Simulation summary

* NbCo₅ (Cmmm, No. 65): DFT (r2SCAN) lattice constant a 3.564 Å, lattice constant b 11.02 Å, lattice constant c 3.575 Å, density 9.166 g/cm³, mean distance to the nearest neighbour 2.459 Å, mean distance from Nb to its 12 nearest neighbours 2.595 Å
* GaSF (P3m1, No. 156): HSE06+D3 lattice constant a 3.646 Å, lattice constant c 5.104 Å, density 3.413 g/cm³, mean distance to the nearest neighbour 1.937 Å
* Ti₂Co (I4/mmm, No. 139), under 2 GPa: DFT (r2SCAN) lattice constant a 2.990 Å, lattice constant c 9.556 Å, density 6.011 g/cm³, mean distance to the nearest neighbour 2.582 Å, shortest distance from Co to its first shell of neighbours 2.582 Å, longest distance from Co to its first shell of neighbours 2.582 Å
* B₄N₂PAs (P3m1, No. 156), under 12 GPa: DFT (r2SCAN) lattice constant a 2.887 Å, lattice constant c 9.733 Å, density 4.187 g/cm³, mean distance to the nearest neighbour 1.685 Å, shortest distance from As to its first shell of neighbours 1.891 Å, longest distance from As to its first shell of neighbours 2.028 Å